Calculated properties

Au3N20O56As(100) surface (space group P-1) / r2SCAN+rVV10 / surface formation energy 0.30 J/m²
SnPtSe(100) surface (space group P213) / r2SCAN+rVV10 / surface formation energy 1.14 J/m²